First-principles data

compound  symmetry  case  method  result
tetragonal NPtRhSr₂  P4/mmm, #123  P substituting for N, 1 in 6  DFT (r2SCAN)  unit cell dimension a 5.408 Å; lattice parameter c 3.815 Å; average distance from the impurity site to the 2 nearest atoms 2.118 Å; ΔV_atom/V_atom 4.736 %
B20 GeRu  -  Cu substituting for Ru, 1 in 16  DFT (r2SCAN)  unit cell dimension a 4.851 Å; average distance from the impurity site to the 13 nearest atoms 2.759 Å; ΔV_atom/V_atom -0.386 %